Calculated properties

1. Ba3Sr2Al9 [R3m]: PBE density 3.631 g/cm³, mean distance to the nearest neighbour 3.031 Å, lattice constant a 5.993 Å, lattice constant c 36.61 Å, mean distance from Sr to its 14 nearest neighbours 3.702 Å, mean distance from Ba to its 14 nearest neighbours 3.574 Å
2. tetragonal AgIO₄(110) [No. 121], 14.7 Å film: PBE mean distance to the nearest neighbour 1.899 Å, distance between the film's outermost nuclei 13.51 Å, shortest distance between two atoms 1.803 Å
3. orthorhombic C₃N₃Nb₈ [No. 21]: SCAN (remark: doubtful: it includes the strain energy of another functional's geometry) energy of formation -0.87 eV/atom
4. Mo2TeS3 [Cm], sheet, 1 layer: vdW-DF (remark: doubtful) ionization energy 5.13 eV
5. tetragonal CCaO(100) [No. 107], 7.2 Å film: PBEsol mean distance to the nearest neighbour 1.640 Å, distance between the film's outermost nuclei 5.953 Å, shortest distance between two atoms 1.224 Å
6. trigonal niobium vanadium nitride (NbVN₂) [No. 156], (112̄0) face, 4.7 Å film: WC density of states within about 0.2 eV of the Fermi level 0.490 states/eV per atom
7. trigonal potassium hexafluoroplatinate(IV) [No. 164], O(F) center, 16.7% O: HSE06@PBE computed gap between filled and empty levels 2.225 eV, net spin moment of the cell 1 μB, largest spin moment on one atom 0.385 μB
8. rhombohedral BiSbSeTe₂ [No. 160], nanosheet, 1 layer: PBEsol+D3(BJ)+SOC electron affinity 4.75 eV
9. rhombohedral indium gallium telluride (InGaTe₂) [No. 166], Cd(In) center, 1 in 7: PBEsol density of states within about 0.4 eV of the Fermi level 0.400 states/eV per atom
10. trigonal titanium platinum selenide (TiPtSe₄) [No. 164]: PBE+D3(BJ) density of states within about 0.4 eV of the Fermi level 0.310 states/eV per atom
11. trigonal Cd₄S₃Se [No. 156]: HSE03 computed widest gap near the Fermi level 1.507 eV, computed gap between filled and empty levels 1.507 eV
12. rutile-type ruthenium dioxide, neutral V(Ru) center, 24-atom cell: optB88-vdW density of states within about 0.4 eV of the Fermi level 0.534 states/eV per atom
13. YCoO3 [R-3c], (11-20) surface, 7.9 Å film: PBE electron affinity 4.86 eV
14. InZnSiN3 [Cc]: PBE mean electron mass 0.23 m_e
15. cubic cesium lithium chromate(110) [No. 216], 11.6 Å film: PBE0 (remark: doubtful) ionization energy 7.65 eV
16. Li2AgSn [Fm-3m], (110) surface, 8.9 Å film: revPBE computed band gap 0.00 eV